With r2SCAN+rVV10, we obtain for FeSnAs (iron tin arsenide) (Pmn21) a calculated band gap of 0.00 eV.
With r2SCAN+U, we obtain for FeInHf2O6 (iron indium hafnium oxide) (Pca21) a calculated band gap of 0.88 eV.